DFT results

ordered BaAcO₂I₀.₅Br₀.₅ (Amm2, orthorhombic) by r2SCAN meta-GGA -> density 6.254 g/cm³, mean distance to the nearest neighbour 2.724 Å, lattice constant a 6.117 Å, lattice constant b 6.117 Å, lattice constant c 14.19 Å, mean distance from I to its 22 nearest neighbours 4.128 Å
Rb₂CaMgF₆ (Fm3̄m, cubic) by r2SCAN meta-GGA -> density 3.804 g/cm³, mean distance to the nearest neighbour 2.225 Å, lattice constant a 8.481 Å, mean distance from the Mg site to its 6 nearest neighbours 2.002 Å
CdGe₂Sn₃Se₆ (C2/m, monoclinic) by r2SCAN meta-GGA -> density 5.969 g/cm³, mean distance to the nearest neighbour 2.782 Å, lattice constant a 13.02 Å, lattice constant b 5.847 Å, lattice constant c 8.346 Å, β of the conventional cell 107.8 °
NaVCl₃ (P6₃/mmc, hexagonal) by HSE06 hybrid DFT (remark: not the ground state) -> density 2.397 g/cm³, mean distance to the nearest neighbour 2.664 Å, lattice constant a 6.809 Å, lattice constant c 6.221 Å, mean distance from the Na site to its 12 nearest neighbours 3.551 Å
NbSn3Se8 (P2/m) by r2SCAN+D3(BJ) -> density 5.845 g/cm³, mean distance to the nearest neighbour 2.661 Å, lattice constant a 6.669 Å, lattice constant b 3.758 Å, lattice constant c 12.25 Å, β of the conventional cell 90.17 °
BaPdO3 (P6322) by HSE06 hybrid DFT -> density 5.734 g/cm³, mean distance to the nearest neighbour 2.139 Å, lattice constant a 6.015 Å, lattice constant c 5.393 Å, mean distance from the Ba site to its 6 nearest neighbours 2.675 Å
BaIrNiAg (R3m, rhombohedral) by r2SCAN meta-GGA -> density 9.134 g/cm³, mean distance to the nearest neighbour 2.720 Å, lattice constant a 4.333 Å, lattice constant c 16.64 Å, mean distance from the Ag site to its 6 nearest neighbours 2.657 Å
Bi₃SbS₄F₄ (Pm, monoclinic) by r2SCAN+D3(BJ) -> density 7.054 g/cm³, mean distance to the nearest neighbour 2.472 Å, lattice constant a 6.724 Å, lattice constant b 3.887 Å, lattice constant c 8.582 Å, β of the conventional cell 90.02 °
ordered In₂.₅Ga₀.₅N₂As (P1, triclinic) by r2SCAN meta-GGA -> density 6.468 g/cm³, mean distance to the nearest neighbour 2.170 Å, lattice constant a 6.388 Å, lattice constant b 6.392 Å, lattice constant c 6.468 Å, mean distance from In to its 2 nearest neighbours 2.190 Å
NaSr2InI2Br4 (P1) by r2SCAN meta-GGA -> density 3.728 g/cm³, mean distance to the nearest neighbour 3.074 Å, lattice constant a 7.780 Å, lattice constant b 8.083 Å, lattice constant c 8.275 Å, mean distance from Br to its 4 nearest neighbours 3.159 Å
PtCu2Al2 (Cm) by r2SCAN meta-GGA -> density 9.390 g/cm³, mean distance to the nearest neighbour 2.548 Å, lattice constant a 8.463 Å, lattice constant b 3.639 Å, lattice constant c 6.005 Å, β of the conventional cell 134.0 °
Ta₅Nb₂ (R3̄m, rhombohedral) by r2SCAN meta-GGA -> density 14.35 g/cm³, mean distance to the nearest neighbour 2.838 Å, lattice constant a 4.676 Å, lattice constant c 19.99 Å, mean distance from the Nb site to its 8 nearest neighbours 2.858 Å
HfNi₄Al₃ (P4/mmm, tetragonal) by DFT (PBEsol) -> density 8.023 g/cm³, mean distance to the nearest neighbour 2.529 Å, lattice constant a 4.161 Å, lattice constant c 5.907 Å, mean distance from the Ni site to its 13 nearest neighbours 2.691 Å
Pb3CdS4 (R-3m) by HSE06 hybrid DFT -> density 7.195 g/cm³, mean distance to the nearest neighbour 2.896 Å, lattice constant a 4.128 Å, lattice constant c 40.45 Å, mean distance from the Cd site to its 6 nearest neighbours 2.787 Å
GaSnSbTe₄ (R3m, rhombohedral) by r2SCAN+rVV10 -> density 6.430 g/cm³, mean distance to the nearest neighbour 2.960 Å, lattice constant a 4.227 Å, lattice constant c 41.09 Å, mean distance from the Ga site to its 6 nearest neighbours 2.927 Å
rocksalt cadmium oxide, biaxially strained by -0.8% in the (001) plane by r2SCAN meta-GGA -> density 8.248 g/cm³, mean distance to the nearest neighbour 2.334 Å, shortest distance from O to its first shell of neighbours 2.334 Å, longest distance from O to its first shell of neighbours 2.373 Å, strain normal to the (001) plane 0.837 % [experiment: unstrained CdO (Fm-3m): density 8.1 g/cm³ (298 K)]